Computed values

FrGaF₄ [P4/nmm] | DFT-r2SCAN | theoretical density: 6.16 g cm⁻³ | formation energy with respect to competing phases: -21 meV atom⁻¹
hexagonal barium cobaltite, neutral O-site vacancy (VO) | r2SCAN+U | vacancy-induced change in total magnetic moment: 2 μ_B
Ti₄Sb₂H [I4/mmm] | r2SCAN+rVV10 | theoretical density: 6.40 g cm⁻³ | formation energy with respect to competing phases: -36 meV atom⁻¹ | energy of cohesion: 4.55 eV/atom | density of states at the Fermi level: 0.50 per eV per atom
CsBaInTe₃ [Cmcm], compare: mixture | RPBE against the same mixture | energy above the competing-phase mixture (RPBE): -10 meV atom⁻¹
equimolar monolayer of CN, chlorine and iodine on the silicon (111) surface under a strain of +1% | VASP (PBE) | E_grafting: -0.389 eV per site | IP: 6.29 eV | electron affinity: 5.78 eV
(0 0 1)-oriented Zr₃Hg₂H₄ surface [I4/mmm] | r2SCAN+rVV10 | surface formation energy: 1.14 J/m²
KScO₂ [R3̄m] | GW (G0W0@r2SCAN) | calculated band-gap energy: 6.31 eV
Ti4GeN3 [P63/mmc], (10-13) surface | DFT-r2SCAN | r²SCAN adsorption energy E_ads of molecularly adsorbed H₂: -0.49 eV